Simulation summary

wurtzite aluminum nitride, Pd incorporated on the Al sublattice, spin state with total moment 1 μB for defect charge +2 and 2 μB for defect charge +1
functional: r2SCAN + one-dimensional multiphonon theory with HSE06 coupling
remark: one charge would lose its carrier to a band; other routes probably dominate; such values missed their lab check badly, and real capture can be far faster
σp (direct multiphonon, 300 K, q = +1): 1.8e-23 cm²

rutile tin dioxide, Re incorporated on the Sn sublattice, spin state with total moment 0 μB for defect charge +3 and 1 μB for defect charge +2
functional: HISS + one-dimensional multiphonon theory with HSE06 coupling
remark: the repulsion is overstated; such values missed their lab check badly, and real capture can be far faster
σp (direct multiphonon, 300 K, q = +2): 2.7e-23 cm²

wurtzite GaN in P63mc, Be on Ga's site next to a vacancy of Ga, net spin 1 μB at charge +1 and 0 μB at charge 0, in a metastable form at charge 0
functional: HSE06 + one-dimensional multiphonon theory
remark: the same atoms are lower as another defect; other routes probably dominate; such values missed their lab check badly, and real capture can be far faster
direct multiphonon electron capture cross-section at 300 K, charge state +1: 1.4e-18 cm²
direct multiphonon electron capture cross-section at 150 K, charge state +1: 1.1e-18 cm²
direct multiphonon electron capture cross-section at 450 K, charge state +1: 2.5e-18 cm²
direct multiphonon electron capture coefficient at 300 K for the defect in charge state +1: 3.7e-11 cm³/s
local Arrhenius activation energy of the electron-capture cross-section σn at about 300 K, trap charge +1 before capture: 0.03 eV

bixbyite In2O3 in Ia-3, Mo on In's site next to interstitial H, on the In site with 6 O neighbours at a mean 2.19 Å, net spin 1 μB at charge +3 and 2 μB at charge +2
functional: r2SCAN + one-dimensional multiphonon theory with HSE06 coupling
remark: the pair isn't bound at some charges; from an extrapolated curve; such values missed their lab check badly, and real capture can be far faster
direct multiphonon electron capture cross-section at 300 K, charge state +3: 4.8e-15 cm²

2H-tungsten disulfide, H at an interstitial site, total magnetic moment 0 μB for q = +1 and 1 μB for q = 0, metastable configuration at q = +1
functional: DD-r2SCAN + one-dimensional multiphonon theory with HSE06 coupling
remark: one vibration describes it poorly; such values missed their lab check badly, and real capture can be far faster
σp (direct multiphonon, 300 K, q = 0): 1.1e-15 cm²

tetragonal strontium titanate, vacant Ti site, total magnetic moment 1 μB for q = -1 and 0 μB for q = -2, metastable configuration at q = -1
functional: r2SCAN + one-dimensional multiphonon theory with HSE06 coupling
remark: one charge is never the lowest (negative U); one charge would lose its carrier to a band; depends on the cell's size; may include a distortion of the host itself; such values missed their lab check badly, and real capture can be far faster
direct multiphonon electron capture cross-section at 300 K, charge state -1: 1.9e-18 cm²

α-alumina, Co incorporated on the Al sublattice, spin state with total moment 3 μB for defect charge -1 and 2 μB for defect charge -2
functional: HSE06 + one-dimensional multiphonon theory
remark: such values missed their lab check badly, and real capture can be far faster
direct multiphonon electron capture cross-section at 300 K, charge state -1: 1e-17 cm²
direct multiphonon electron capture cross-section at 150 K, charge state -1: 2.7e-18 cm²
direct multiphonon electron capture cross-section at 450 K, charge state -1: 1.8e-17 cm²
direct multiphonon electron capture coefficient at 300 K for the defect in charge state -1: 1.9e-10 cm³/s
local Arrhenius activation energy of the electron-capture cross-section σn at about 300 K, trap charge -1 before capture: 0.04 eV

boron nitride in F4̄3m, vanadium incorporated on the B sublattice, spin state with total moment 1 μB for defect charge +1 and 2 μB for defect charge 0
functional: HSE06 + one-dimensional multiphonon theory
remark: from an extrapolated curve; other routes probably dominate; depends on where the coupling is taken; such values missed their lab check badly, and real capture can be far faster
σp (direct multiphonon, 300 K, q = 0): 1.3e-23 cm²
σp (direct multiphonon, 150 K, q = 0): 1.7e-23 cm²
σp (direct multiphonon, 450 K, q = 0): 1.4e-23 cm²
hole trapping coefficient at 300 K via direct multiphonon emission, trap charge state 0 prior to capture: 1.5e-16 cm³/s
thermal activation energy of σp near 300 K, hole capture by the defect in charge state 0: 0.00 eV

hexagonal lanthanum oxide in P3̄m1, Cr incorporated on the La sublattice, spin state with total moment 1 μB for defect charge +2 and 2 μB for defect charge +1
functional: r2SCAN + one-dimensional multiphonon theory with HSE06 coupling
remark: the host also self-traps holes; such values missed their lab check badly, and real capture can be far faster
σp (direct multiphonon, 300 K, q = +1): 3.4e-17 cm²

low quartz (silica), pair made of Ge incorporated on the Si sublattice and Na at an interstitial site, total magnetic moment 0 μB for q = +1 and 1 μB for q = 0, metastable configuration at q = +1
functional: r2SCAN + one-dimensional multiphonon theory with HSE06 coupling
remark: one charge is never the lowest (negative U); one vibration describes it poorly; such values missed their lab check badly, and real capture can be far faster
σp (direct multiphonon, 300 K, q = 0): 4.3e-22 cm²

rutile GeO2 in P42/mnm, Ir on Ge's site, net spin 2 μB at charge +1 and 1 μB at charge 0
functional: DD-r2SCAN + one-dimensional multiphonon theory with HSE06 coupling
remark: other routes probably dominate; depends on where the coupling is taken; such values missed their lab check badly, and real capture can be far faster
σp (direct multiphonon, 300 K, q = 0): 1.6e-22 cm²

cubic BAs in F-43m, Mn on B's site, net spin 4 μB at charge 0 and 5 μB at charge -1
functional: DD-r2SCAN + one-dimensional multiphonon theory with HSE06 coupling
remark: from an extrapolated curve; other routes probably dominate; such values missed their lab check badly, and real capture can be far faster
σp (direct multiphonon, 300 K, q = -1): 2.4e-20 cm²

4H-silicon carbide, pair made of Sc incorporated on the Si sublattice and a vacant C site, hexagonal C site plus cubic (k) Si site, M(q = +1) = 0 μ_B, M(q = 0) = 1 μ_B
functional: r2SCAN + one-dimensional multiphonon theory with HSE06 coupling
remark: from an extrapolated curve; other routes probably dominate; such values missed their lab check badly, and real capture can be far faster
direct multiphonon electron capture cross-section at 300 K, charge state +1: 4.5e-18 cm²

wurtzite zinc oxide in P6₃mc, pair made of F incorporated on the O sublattice and a vacant Zn site, spin state with total moment 1 μB for defect charge 0 and 0 μB for defect charge -1
functional: r2SCAN + one-dimensional multiphonon theory with HSE06 coupling
remark: such values missed their lab check badly, and real capture can be far faster
direct multiphonon electron capture cross-section at 300 K, charge state 0: 2.6e-20 cm²

anatase TiO2 in I41/amd, vacancy of Ti, net spin 1 μB at charge -1 and 0 μB at charge -2, in a metastable form at charge -2
functional: HSE06 + one-dimensional multiphonon theory
remark: one charge is never the lowest (negative U); such values missed their lab check badly, and real capture can be far faster
direct multiphonon electron capture cross-section at 300 K, charge state -1: 1.9e-16 cm²
direct multiphonon electron capture cross-section at 150 K, charge state -1: 1.8e-16 cm²
direct multiphonon electron capture cross-section at 450 K, charge state -1: 1.8e-16 cm²
direct multiphonon electron capture coefficient at 300 K for the defect in charge state -1: 2.4e-09 cm³/s
local Arrhenius activation energy of the electron-capture cross-section σn at about 300 K, trap charge -1 before capture: 0.00 eV

m-zirconia, Ba incorporated on the Zr sublattice, spin state with total moment 2 μB for defect charge +2 and 1 μB for defect charge +1
functional: r2SCAN + one-dimensional multiphonon theory with HSE06 coupling
remark: the same atoms are lower as another defect; one charge would lose its carrier to a band; the host also self-traps holes; from an extrapolated curve; such values missed their lab check badly, and real capture can be far faster
σp (direct multiphonon, 300 K, q = +1): 1e-20 cm²

IGZO in P2/m, pair made of Li incorporated on the Zn sublattice and Li incorporated on the Zn sublattice, ordered cation arrangement, net magnetization 1 μB (q = +1), 0 μB (q = 0)
functional: DD-r2SCAN + one-dimensional multiphonon theory with HSE06 coupling
remark: from an extrapolated curve; such values missed their lab check badly, and real capture can be far faster
σp (direct multiphonon, 300 K, q = 0): 8.1e-16 cm²

silicon-I, pair made of a Ge substitutional and a N substitutional, spin state with total moment 1 μB for defect charge 0 and 0 μB for defect charge -1
functional: HISS + one-dimensional multiphonon theory with HSE06 coupling
remark: from an extrapolated curve; other routes probably dominate; such values missed their lab check badly, and real capture can be far faster
σp (direct multiphonon, 300 K, q = -1): 3.4e-20 cm²

ordered Hf₀.₅Zr₀.₅O₂ in Pc, Ag incorporated on the Hf sublattice, spin state with total moment 1 μB for defect charge 0 and 0 μB for defect charge -1
functional: DD-r2SCAN + one-dimensional multiphonon theory with HSE06 coupling
remark: the host also self-traps holes; from an extrapolated curve; near or past the s-wave limit, so it only shows fast capture; such values missed their lab check badly, and real capture can be far faster
σp (direct multiphonon, 300 K, q = -1): 4e-14 cm²

cubic gallium arsenide, Ag incorporated on the Ga sublattice, spin state with total moment 1 μB for defect charge -1 and 0 μB for defect charge -2
functional: HSE06 + one-dimensional multiphonon theory
remark: from an extrapolated curve; other routes probably dominate; such values missed their lab check badly, and real capture can be far faster
σp (direct multiphonon, 300 K, q = -2): 4.3e-20 cm²
σp (direct multiphonon, 150 K, q = -2): 1.8e-22 cm²
σp (direct multiphonon, 450 K, q = -2): 1.6e-18 cm²
hole trapping coefficient at 300 K via direct multiphonon emission, trap charge state -2 prior to capture: 6.7e-13 cm³/s
thermal activation energy of σp near 300 K, hole capture by the defect in charge state -2: 0.23 eV

beta-gallium oxide, As incorporated on the Ga sublattice, at the Ga site with 6 O neighbors (average distance 2.00 Å), spin moment 1 μB in the +1 charge state and 0 μB in the 0 charge state, with the +1 charge state in a metastable structure
functional: HSE06 + one-dimensional multiphonon theory
remark: one charge is never the lowest (negative U); the host also self-traps holes; depends on where the coupling is taken; such values missed their lab check badly, and real capture can be far faster
σp (direct multiphonon, 300 K, q = 0): 6.5e-22 cm²
σp (direct multiphonon, 150 K, q = 0): 1.5e-22 cm²
σp (direct multiphonon, 450 K, q = 0): 3.3e-21 cm²
hole trapping coefficient at 300 K via direct multiphonon emission, trap charge state 0 prior to capture: 3.9e-15 cm³/s
thermal activation energy of σp near 300 K, hole capture by the defect in charge state 0: 0.09 eV

β-silicon nitride, pair made of C incorporated on the Si sublattice and Ge incorporated on the Si sublattice, spin state with total moment 1 μB for defect charge -1 and 0 μB for defect charge -2
functional: HSE06 + one-dimensional multiphonon theory
remark: from an extrapolated curve; other routes probably dominate; such values missed their lab check badly, and real capture can be far faster
σp (direct multiphonon, 300 K, q = -2): 1.7e-19 cm²
σp (direct multiphonon, 150 K, q = -2): 2e-19 cm²
σp (direct multiphonon, 450 K, q = -2): 3e-19 cm²
hole trapping coefficient at 300 K via direct multiphonon emission, trap charge state -2 prior to capture: 1.9e-12 cm³/s
thermal activation energy of σp near 300 K, hole capture by the defect in charge state -2: 0.02 eV

B1 magnesium oxide, Re incorporated on the Mg sublattice, spin state with total moment 3 μB for defect charge +2 and 2 μB for defect charge +1
functional: HSE06 + one-dimensional multiphonon theory
remark: from an extrapolated curve; other routes probably dominate; such values missed their lab check badly, and real capture can be far faster
direct multiphonon electron capture cross-section at 300 K, charge state +2: 3.3e-24 cm²
direct multiphonon electron capture cross-section at 150 K, charge state +2: 4.1e-24 cm²
direct multiphonon electron capture cross-section at 450 K, charge state +2: 5.5e-24 cm²
direct multiphonon electron capture coefficient at 300 K for the defect in charge state +2: 6.4e-17 cm³/s
local Arrhenius activation energy of the electron-capture cross-section σn at about 300 K, trap charge +2 before capture: 0.02 eV

monoclinic hafnium oxide, W at an interstitial site, spin state with total moment 1 μB for defect charge -3 and 0 μB for defect charge -4
functional: DD-r2SCAN + one-dimensional multiphonon theory with HSE06 coupling
remark: one charge is never the lowest (negative U); the repulsion is overstated; such values missed their lab check badly, and real capture can be far faster
direct multiphonon electron capture cross-section at 300 K, charge state -3: 1.8e-21 cm²